{"formula": "rutile TiO2", "case": "-3% biaxial strain in the (001) plane", "experiment": "unstrained TiO2 (anatase, I41/amd): hole mass = 0.8 m_e (298 K)", "xc": "r2SCAN", "hole mass (harmonic mean over directions) [m_e]": 1.726, "energy relative to the unstrained cell [meV/atom]": 24.70, "mean in-plane stress, positive in tension [GPa]": -12.70}
{"formula": "demicheleite-(Cl) (BiSCl)", "sg": "Pnma", "case": "at 6 GPa", "xc": "r²SCAN+D3(BJ)", "hole mass (harmonic mean over directions) [m_e]": 0.529}
{"formula": "SnGeSi2O8", "sg": "Pmmm", "xc": "mBJ", "hole mass (harmonic mean over directions) [m_e]": 1.931}
{"formula": "SbAlP2", "sg": "Cm", "xc": "PBEsol", "remark": "doubtful", "hole mass (harmonic mean over directions) [m_e]": 0.521}
{"formula": "Ge5Si", "sg": "Imm2", "xc": "r2SCAN", "hole mass (harmonic mean over directions) [m_e]": 0.095}
{"formula": "Mg2CdZn5Se8", "sg": "R3m", "case": "-1% biaxial strain in the (0001) plane", "xc": "PBE", "hole mass (harmonic mean over directions) [m_e]": 0.433, "energy relative to the unstrained cell [meV/atom]": 1.737, "mean in-plane stress, positive in tension [GPa]": -1.024}
{"formula": "InTe", "sg": "P-6m2", "case": "+1.5% biaxial strain in the (0001) plane", "experiment": "unstrained InTe (tetragonal, I4/mcm): hole mass = 0.26 m_e", "xc": "r2SCAN", "hole mass (harmonic mean over directions) [m_e]": 0.095}
{"formula": "ZnAl2O4 spinel", "sg": "Fd-3m", "case": "-0.8% biaxial strain in the (001) plane", "xc": "PBE", "remark": "doubtful: the differences between the cells may be largely numerical noise or rounding", "hole mass (harmonic mean over directions) [m_e]": 0.890}
{"formula": "Sc2InAlN4", "sg": "Pmmm", "xc": "PBEsol", "hole mass (harmonic mean over directions) [m_e]": 0.385, "shear modulus (Hill average) [GPa]": 145.3, "Young's modulus (Hill average) [GPa]": 353.9, "Poisson's ratio (Hill average)": 0.218, "longitudinal speed of sound in a polycrystal [km/s]": 8.556}
{"formula": "ordered Ga0.625Al0.375Se", "sg": "P3m1", "case": "+2% biaxial strain in the (0001) plane", "xc": "r²SCAN+rVV10", "hole mass (harmonic mean over directions) [m_e]": 0.370}
{"formula": "WSeTe", "case": "nanosheet, +1% biaxial strain in its plane", "xc": "PBEsol", "hole mass (harmonic mean over directions) [m_e]": 0.511, "energy relative to the unstrained cell [meV/atom]": 2.347, "mean in-plane stress, positive in tension [N/m]": 1.210}
{"formula": "RbKCd2F6", "sg": "P4/mmm", "case": "on the lattice of RbKHg2F6", "xc": "PBEsol", "remark": "doubtful", "hole mass (harmonic mean over directions) [m_e]": 1.085}